C11H8Cl2N2OZn in C2/c, electrons
functional: r2SCAN+SOC
remark: The electrons are so heavy that they may hop rather than move in bands, which the calculation assumes
Seebeck coefficient at 900 K (doping 1e+18 per cm³): -742 μV/K
Seebeck coefficient at 900 K (doping 1e+19 per cm³): -544 μV/K
Seebeck coefficient at 900 K (doping 1e+20 per cm³): -345 μV/K
Seebeck coefficient at 900 K (doping 1e+21 per cm³): -141 μV/K

monoclinic AgLaBaO3 in P21/m, monoclinic, holes
functional: r2SCAN+SOC
Seebeck coefficient at 900 K (doping 1e+18 per cm³): 861 μV/K
Seebeck coefficient at 900 K (doping 1e+19 per cm³): 663 μV/K
Seebeck coefficient at 900 K (doping 1e+20 per cm³): 465 μV/K
Seebeck coefficient at 900 K (doping 1e+21 per cm³): 268 μV/K

orthorhombic Ni2BaP4 in Immm, orthorhombic, conduction electrons
functional: r2SCAN+SOC
remark: The undoped crystal's own electrons and holes change the coefficient by 10 μV/K or more up to 10²¹ per cm³ at 300 K, up to 10²¹ at 600 K and up to 10²¹ at 900 K, and the second set's often at heavier doping and lower temperature too. Those values, of which some even have their sign reversed, hang on the overlap, and on giving electrons and holes the same relaxation time. r2SCAN can close a real gap. HSE06 gives these bands no gap
Seebeck coefficient at 900 K (doping 1e+18 per cm³): 16 μV/K
Seebeck coefficient at 900 K (doping 1e+19 per cm³): 16 μV/K
Seebeck coefficient at 900 K (doping 1e+20 per cm³): 16 μV/K
Seebeck coefficient at 900 K (doping 1e+21 per cm³): 15 μV/K

cubic Ti3Zn2O8 in P4332, cubic, holes
functional: r2SCAN+SOC
Seebeck coefficient at 900 K (doping 1e+18 per cm³): 825 μV/K
Seebeck coefficient at 900 K (doping 1e+19 per cm³): 627 μV/K
Seebeck coefficient at 900 K (doping 1e+20 per cm³): 428 μV/K
Seebeck coefficient at 900 K (doping 1e+21 per cm³): 231 μV/K

YBiV2O8 in I-4m2, holes
functional: HSE06+SOC
Seebeck coefficient at 900 K (doping 1e+18 per cm³): 727 μV/K
Seebeck coefficient at 900 K (doping 1e+19 per cm³): 529 μV/K
Seebeck coefficient at 900 K (doping 1e+20 per cm³): 332 μV/K
Seebeck coefficient at 900 K (doping 1e+21 per cm³): 146 μV/K

rhombohedral SrBa2B6O12 in R-3c, rhombohedral, holes
functional: HSE06+SOC
Seebeck coefficient at 900 K (doping 1e+18 per cm³): 773 μV/K
Seebeck coefficient at 900 K (doping 1e+19 per cm³): 575 μV/K
Seebeck coefficient at 900 K (doping 1e+20 per cm³): 376 μV/K
Seebeck coefficient at 900 K (doping 1e+21 per cm³): 173 μV/K

orthorhombic SrBa2F6 in Immm, orthorhombic, holes
functional: HSE06+SOC
remark: The holes are so heavy that they may hop rather than move in bands, which the calculation assumes
Seebeck coefficient at 900 K (doping 1e+18 per cm³): 914 μV/K
Seebeck coefficient at 900 K (doping 1e+19 per cm³): 716 μV/K
Seebeck coefficient at 900 K (doping 1e+20 per cm³): 518 μV/K
Seebeck coefficient at 900 K (doping 1e+21 per cm³): 320 μV/K

rhombohedral Sn2Ni2NbSc in R3m, rhombohedral, holes
functional: HSE06+SOC
Seebeck coefficient at 900 K (doping 1e+18 per cm³): -150 μV/K
Seebeck coefficient at 900 K (doping 1e+19 per cm³): 55 μV/K
Seebeck coefficient at 900 K (doping 1e+20 per cm³): 332 μV/K
Seebeck coefficient at 900 K (doping 1e+21 per cm³): 165 μV/K

Mg5ZnO6 in C2/m, holes
functional: r2SCAN+SOC
Seebeck coefficient at 900 K (doping 1e+18 per cm³): 791 μV/K
Seebeck coefficient at 900 K (doping 1e+19 per cm³): 593 μV/K
Seebeck coefficient at 900 K (doping 1e+20 per cm³): 397 μV/K
Seebeck coefficient at 900 K (doping 1e+21 per cm³): 217 μV/K

La3Ta2N5Se2 in I4/mmm, electrons
functional: r2SCAN+SOC
remark: The undoped crystal's own electrons and holes change the coefficient by 10 μV/K or more up to 10¹⁸ per cm³ at 600 K and up to 10¹⁹ at 900 K, and the second set's often at heavier doping and lower temperature too. Those values hang on the gap, and on giving electrons and holes the same relaxation time. r2SCAN usually makes a gap too narrow. HSE06 gives these bands a gap of 0.72 eV
Seebeck coefficient at 900 K (doping 1e+18 per cm³): -112 μV/K
Seebeck coefficient at 900 K (doping 1e+19 per cm³): -189 μV/K
Seebeck coefficient at 900 K (doping 1e+20 per cm³): -128 μV/K
Seebeck coefficient at 900 K (doping 1e+21 per cm³): -95 μV/K

Zn2SiO4 phase II, conduction electrons
functional: HSE06+SOC
Seebeck coefficient at 900 K (doping 1e+18 per cm³): -508 μV/K
Seebeck coefficient at 900 K (doping 1e+19 per cm³): -312 μV/K
Seebeck coefficient at 900 K (doping 1e+20 per cm³): -135 μV/K

Ba3Ti3O6(BO3)2 in P-62m, electrons
functional: HSE06+SOC
Seebeck coefficient at 900 K (doping 1e+18 per cm³): -681 μV/K
Seebeck coefficient at 900 K (doping 1e+19 per cm³): -483 μV/K
Seebeck coefficient at 900 K (doping 1e+20 per cm³): -286 μV/K
Seebeck coefficient at 900 K (doping 1e+21 per cm³): -96 μV/K